compound & case & method & remark & result \\
\hline
isolated C⁰–Br⁰ atom pair & lowest electronic state identified & scalar-relativistic r²SCAN & - & highest occupied orbital energy (0.125 Å apart) -3.34 eV; highest occupied orbital energy (0.15 Å apart) -3.29 eV; highest occupied orbital energy (0.2 Å apart) -3.22 eV; highest occupied orbital energy (0.25 Å apart) -3.22 eV; highest occupied orbital energy (0.3 Å apart) -3.00 eV; highest occupied orbital energy (0.35 Å apart) -3.26 eV \\
isolated Sb⁰–Hf⁰ atom pair & lowest electronic state identified & scalar-relativistic r²SCAN & - & highest occupied orbital energy (0.9 Å apart) -5.06 eV; highest occupied orbital energy (1 Å apart) -4.30 eV; highest occupied orbital energy (1.1 Å apart) -4.90 eV; highest occupied orbital energy (1.2 Å apart) -4.94 eV; highest occupied orbital energy (1.3 Å apart) -4.46 eV; highest occupied orbital energy (1.4 Å apart) -3.86 eV \\
isolated B⁰–Cs⁰ atom pair & lowest electronic state identified & scalar-relativistic r²SCAN & the basis may hold a barely bound electron too tightly & highest occupied orbital energy (0.15 Å apart) -0.91 eV; highest occupied orbital energy (0.45 Å apart) -0.90 eV \\
isolated Pt⁰–Bi⁰ atom pair & lowest electronic state identified & scalar-relativistic r²SCAN & - & highest occupied orbital energy (0.45 Å apart) -3.45 eV; highest occupied orbital energy (0.5 Å apart) -3.99 eV; highest occupied orbital energy (0.6 Å apart) -2.15 eV; highest occupied orbital energy (0.7 Å apart) -2.91 eV; highest occupied orbital energy (0.8 Å apart) -3.57 eV; highest occupied orbital energy (0.9 Å apart) -4.60 eV \\
isolated Rb⁰–W⁰ atom pair & lowest electronic state identified & scalar-relativistic r²SCAN & - & highest occupied orbital energy (2.4 Å apart) -3.23 eV; highest occupied orbital energy (2.6 Å apart) -3.13 eV; highest occupied orbital energy (2.8 Å apart) -3.07 eV \\
isolated Ga⁰–Ru⁰ atom pair & lowest electronic state identified & scalar-relativistic r²SCAN & - & highest occupied orbital energy (1.3 Å apart) -4.02 eV; highest occupied orbital energy (1.4 Å apart) -3.56 eV; highest occupied orbital energy (1.5 Å apart) -3.82 eV; highest occupied orbital energy (1.6 Å apart) -4.02 eV; highest occupied orbital energy (1.8 Å apart) -3.90 eV; highest occupied orbital energy (2 Å apart) -3.87 eV \\
isolated F⁰–Zn⁰ atom pair & lowest electronic state identified & scalar-relativistic r²SCAN & - & highest occupied orbital energy (1 Å apart) -3.51 eV; highest occupied orbital energy (1.1 Å apart) -4.27 eV; highest occupied orbital energy (1.2 Å apart) -4.78 eV; highest occupied orbital energy (1.3 Å apart) -5.16 eV; highest occupied orbital energy (1.4 Å apart) -5.46 eV; highest occupied orbital energy (1.5 Å apart) -5.72 eV \\
an isolated pair of neutral Br and I atoms & lowest electronic state found & scalar-relativistic r²SCAN & - & highest occupied orbital energy (0.7 Å apart) -3.77 eV; highest occupied orbital energy (0.8 Å apart) -3.77 eV; highest occupied orbital energy (0.9 Å apart) -3.92 eV; highest occupied orbital energy (1 Å apart) -4.11 eV; highest occupied orbital energy (1.1 Å apart) -4.28 eV; highest occupied orbital energy (1.2 Å apart) -4.41 eV \\